tetragonal MgCdZn2Te4 in I-42m, (102) surface; the study of adsorption in HSE06+D4 (starting from r2SCAN+rVV10's structures); HSE06-D4 adsorption energy of CO: -0.52 eV
rhombohedral BaNi12B6 in R-3m, P at an interstitial site (P_{i}); r2SCAN; change in total magnetic moment of the cell on adding one P atom: 0.00 μ_B
HfVAs in I4/mmm; r2SCAN; bulk modulus K: 157 GPa
tetragonal TaNb2O6 in P42/mnm; PBEsol; heat of formation: -2.64 eV atom⁻¹
MgCd3Se4 in P-43m, neutral Se vacancy; r2SCAN+rVV10; ΔM_tot per vacancy: 0.00 μ_B
cubic AgCr2Te4 in Fd-3m; r2SCAN; maximum local moment m_max: 3.14 μ_B; saturation magnetization: 0.35 T; magnitude of the spin polarization at the Fermi level: 24 %; FM stabilisation energy against the most favourable competing order: 35 meV per magnetic atom
tetragonal Hf4NbN5 in I4/m; r2SCAN; heat of formation: -1.75 eV atom⁻¹
trigonal Li3GdS3 in P-31m; r2SCAN; maximum local moment m_max: 6.96 μ_B; saturation magnetization: 0.00 T; FM stabilisation energy against the most favourable competing order: -2 meV per magnetic atom
monoclinic CdIn4Sb4S in Cm; r2SCAN+rVV10; ρ_calc: 5.55 g/cc; decomposition energy (negative if stable): 35 meV/atom; cohesion energy: 2.90 eV atom⁻¹
tetragonal Ta4N5 in I4/m, (130) surface; r2SCAN+rVV10; surface energy σ: 1.89 J/m^2
Zr3InC2 MAX phase, (0001) surface; the study of adsorption in HSE06 (starting from r2SCAN's structures); DFT-HSE06 adsorption energy of atomic hydrogen: -1.529 eV
tetragonal Nb3Cu2 in I4/mmm, (112) surface; PBEsol; work function Φ: 4.23 eV